DFT results

Within r2SCAN meta-GGA, a Ga atom (bonded to 5 O; 3.58 Å from the defect) at an O vacancy holding one H (charge -1; as H on metal; the missing O was bonded to 1 In, 1 Ga and 2 Zn; nearest metals Zn at 1.6 Å, Zn at 1.9 Å, Ga at 2.2 Å, In at 2.6 Å and Ga at 3.0 Å) in melt-quenched amorphous InGaZnO$_{4}$ (quench rate 3 K/ps) (remark: such values missed their lab check; a learned potential made the glass; metals trap two of the electrons, and in HSE06 such forms are almost never as stable as charge +1) is found to have a NQCC C_Q for Ga-71 of -16.3 MHz and a quadrupolar asymmetry of 0.81.